First-principles data

EI fragmentation pathway BBr + e⁻ → B⁺ + Br + 2e⁻ (gas phase) by ωB97M-V//ωB97X-D3(BJ) (remark: not checked against measurements) -> thermodynamic threshold energy at 0 K 12.62 eV
gas-phase dissociative ionization e⁻ + AlH2(NMe2) → AlH(NMe2)⁺ + H + 2 e⁻ by ωB97M-V//ωB97X-D3(BJ) (remark: not checked against measurements) -> thermodynamic threshold energy at 0 K 10.26 eV
gas-phase DEA reaction C2H5I + e⁻ → CH2ICH2 + H⁻, parent molecule: iodoethane by r2SCAN-D4//ωB97X-D3(BJ) (remark: not checked against measurements) -> thermodynamic threshold energy at 0 K 3.13 eV
gas-phase ion-pair formation e⁻ + SiH3(OiPr) → SiH3⁻ + OiPr⁺ (rearranged) + e⁻ by CCSD(T)//ωB97X-D3(BJ) (remark: not checked against measurements) -> thermodynamic threshold energy at 0 K 9.09 eV
gas-phase ion-pair formation e⁻ + RhCp(C2Me2)(CO) → RhCp(C2Me2)⁻ + CO⁺ + e⁻, C2Me2: 2-butyne by r2SCAN-D4//ωB97X-D3(BJ) (remark: not checked against measurements) -> thermodynamic threshold energy at 0 K 14.74 eV
gas-phase dissociative electron attachment e⁻ + GaH2(OSiMe3) → GaH2 + OSiMe3⁻ by PBE0-D3(BJ)//ωB97X-D3(BJ) (remark: not checked against measurements) -> thermodynamic threshold energy at 0 K 1.83 eV
formation of the SnCl2⁺/F⁻ ion pair in electron collisions with free SnFCl2 molecules by ωB97M-V//ωB97X-D3(BJ) (remark: not checked against measurements) -> thermodynamic threshold energy at 0 K 9.48 eV
the gas-phase ion-pair formation e⁻ + RhCp(C2H4) → RhCp⁻ + C2H4⁺ + e⁻ by PBE0-D3(BJ)//ωB97X-D3(BJ) (remark: not checked against measurements) -> thermodynamic threshold energy at 0 K 11.43 eV
gas-phase dissociative ionization e⁻ + GaCl3(OMe2) → GaCl3 + Me2O⁺ + 2 e⁻ by PBE0-D3(BJ)//ωB97X-D3(BJ) (remark: not checked against measurements) -> thermodynamic threshold energy at 0 K 10.58 eV
dissociative electron ionisation of an isolated PtOCl molecule into PtCl⁺, atomic oxygen and 2 outgoing electrons by B2GP-PLYP-D3(BJ)//ωB97X-D3(BJ) (remark: not checked against measurements; a ground state's spin is unsure) -> thermodynamic threshold energy at 0 K 13.42 eV
gas-phase EI fragmentation pathway Ru(CO)3(N2) + e⁻ → [Ru(CO)3]⁺ + N2 + 2e⁻ by ωB97M-V//ωB97X-D3(BJ) (remark: not checked against measurements; unsure, as CCSD(T) disagrees) -> thermodynamic threshold energy at 0 K 7.96 eV
gas-phase dissociative electron attachment e⁻ + BMe(NH2) → B(NH2) + CH3⁻ by ωB97M-V//ωB97X-D3(BJ) (remark: not checked against measurements) -> thermodynamic threshold energy at 0 K 2.79 eV
the gas-phase dissociative ionization e⁻ + RuO3F → RuO3⁺ + F + 2 e⁻ by r2SCAN-D4//ωB97X-D3(BJ) (remark: not checked against measurements; the double hybrid and the other functionals disagree) -> thermodynamic threshold energy at 0 K 14.07 eV
EI fragmentation pathway SH + e⁻ → S⁺ + H + 2e⁻ (gas phase) by ωB97M-V//ωB97X-D3(BJ) (remark: not checked against measurements) -> thermodynamic threshold energy at 0 K 14.06 eV
gas-phase dissociative ionization e⁻ + ZnMeF → ZnF + CH3⁺ + 2 e⁻ by PBE0-D3(BJ)//ωB97X-D3(BJ) (remark: not checked against measurements) -> thermodynamic threshold energy at 0 K 13.15 eV
the gas-phase dissociative ionization e⁻ + Mo(NtBu)Me2 → Mo(NtBu)Me⁺ + CH3 + 2 e⁻ by ωB97M-V//ωB97X-D3(BJ) (remark: not checked against measurements) -> thermodynamic threshold energy at 0 K 9.04 eV
gas-phase EI fragmentation pathway Cr(OH)2 + e⁻ → [Cr(OH)]⁺ + OH + 2e⁻ by CCSD(T)//ωB97X-D3(BJ) (remark: not checked against measurements) -> thermodynamic threshold energy at 0 K 11.86 eV
the gas-phase ion-pair formation e⁻ + Zn(CH2Ph)Cl → ZnCl⁻ + CH2Ph⁺ + e⁻ by r2SCAN-D4//ωB97X-D3(BJ) (remark: not checked against measurements) -> thermodynamic threshold energy at 0 K 7.72 eV
the gas-phase dissociative electron attachment e⁻ + AlMe2(iBu) → AlMe2 + iBu⁻ by CCSD(T)//ωB97X-D3(BJ) (remark: not checked against measurements) -> thermodynamic threshold energy at 0 K 3.29 eV
the gas-phase dissociative electron attachment e⁻ + GeCl2Br2 → GeCl2Br + Br⁻ by PBE0-D3(BJ)//ωB97X-D3(BJ) (remark: not checked against measurements) -> thermodynamic threshold energy at 0 K -0.16 eV
dissociative electron ionisation of an isolated RuO4 molecule into RuO3⁺, atomic oxygen and 2 outgoing electrons by ωB97M-V//ωB97X-D3(BJ) (remark: not checked against measurements; unsure, as CCSD(T) disagrees; the double hybrid and the other functionals disagree) -> thermodynamic threshold energy at 0 K 14.38 eV
gas-phase dissociative electron attachment e⁻ + SiH2(SMe) → SiH2⁻ + SMe by ωB97M-V//ωB97X-D3(BJ) (remark: not checked against measurements) -> thermodynamic threshold energy at 0 K 1.63 eV
gas-phase DEA reaction TiCl(NH2)2 + e⁻ → Ti(NH2)2 + Cl⁻ by CCSD(T)//ωB97X-D3(BJ) (remark: not checked against measurements) -> thermodynamic threshold energy at 0 K 1.63 eV
gas-phase DEA reaction InBr2 + e⁻ → InBr + Br⁻ by CCSD(T)//ωB97X-D3(BJ) (remark: not checked against measurements) -> thermodynamic threshold energy at 0 K -1.91 eV
gas-phase dissociative electron attachment e⁻ + W(OMe) → W + OCH3⁻ by r2SCAN-D4//ωB97X-D3(BJ) (remark: not checked against measurements; includes a large, rough spin-orbit shift; a ground state's spin is unsure) -> thermodynamic threshold energy at 0 K 2.10 eV
the gas-phase dissociative electron attachment e⁻ + GeCl3(NHMe) → GeCl2(NHMe) + Cl⁻ by B2GP-PLYP-D3(BJ)//ωB97X-D3(BJ) (remark: not checked against measurements) -> thermodynamic threshold energy at 0 K 0.30 eV
gas-phase dissociative ionization e⁻ + Ru(allyl)I(CO)3 → Ru(allyl)I(CO)2 + CO⁺ + 2 e⁻ by B2GP-PLYP-D3(BJ)//ωB97X-D3(BJ) (remark: not checked against measurements) -> thermodynamic threshold energy at 0 K 15.59 eV
dissociative electron attachment to gas-phase CH2ClCH2Cl giving CH2ClCHCl⁻ (a weakly bound complex of fragments) + H, parent molecule: 1,2-dichloroethane by r2SCAN-D4//ωB97X-D3(BJ) (remark: not checked against measurements) -> thermodynamic threshold energy at 0 K 0.98 eV
the gas-phase dissociative ionization e⁻ + InF2(OH) → InF2⁺ + OH + 2 e⁻ by CCSD(T)//ωB97X-D3(BJ) (remark: not checked against measurements) -> thermodynamic threshold energy at 0 K 12.50 eV
C–I bond scission on electron attachment to gas-phase CI giving C⁻ and neutral I by B2GP-PLYP-D3(BJ)//ωB97X-D3(BJ) (remark: not checked against measurements) -> thermodynamic threshold energy at 0 K 1.41 eV
the gas-phase dissociative ionization e⁻ + MgH(NHMe) → MgH⁺ + NHMe + 2 e⁻ by ωB97M-V//ωB97X-D3(BJ) (remark: not checked against measurements) -> thermodynamic threshold energy at 0 K 10.10 eV
gas-phase DEA channel IrF3(OH) + e⁻ → IrF3⁻ + OH by B2GP-PLYP-D3(BJ)//ωB97X-D3(BJ) (remark: not checked against measurements; a ground state's spin is unsure) -> thermodynamic threshold energy at 0 K 0.30 eV